{"compound": "vanadium(IV) oxide(B)", "space_group": "C2/m, monoclinic", "method": "phonons alone in PBEsol, with the spins held in order, at 300 K", "electron MFP for e-ph scattering ℓe-ph(300 K) [nm]": 1.0, "electron-phonon resistivity ρe-ph at room temperature [micro-ohm cm]": 321.99}